Pr6Zn5 in I4/mmm, no. 139
functional: r2SCAN
remark: 4f moments left out; the magnetic order is undecided
magnetic moment: 0.06 μB/atom

Al15O32Sn8Tc in P1, no. 1
functional: r2SCAN
magnetic moment: 0.07 μB/atom

elpasolite Cl6Cs2NaSc
functional: r2SCAN+rVV10
magnetic moment: 0.00 μB/atom

Pt11AsS24 in R-3
functional: rev-vdW-DF2
magnetic moment: 0.00 μB/atom

Sr3Cu2In3 in C2/m
functional: r2SCAN
magnetic moment: 0.00 μB/atom

Al72CoLa23 in P-6m2, no. 187
functional: r2SCAN
remark: the magnetic order is undecided
magnetic moment: 0.03 μB/atom

GeLaNi2Sb in P4/nmm, no. 129
functional: r2SCAN
magnetic moment: 0.00 μB/atom

InRuY2 in P4/mmm, no. 123
functional: r2SCAN
magnetic moment: 0.00 μB/atom